When cubic MgTaPt2 (#225) is calculated with DFT-HSE06, the energy of formation is -0.7 eV per atom.
When rhombohedral GaAl6P7 (#160) is calculated with MACE-MPA-0 (machine-learned potential), the energy of formation is -0.6 eV per atom.
When monoclinic Sr4SbPBr2 (#11) is calculated with DFT-HSE06, the energy of formation is -1.7 eV per atom.
When trigonal GeIn4STe6 (#164) is calculated with r2SCAN+rVV10, the energy of formation is -0.3 eV per atom.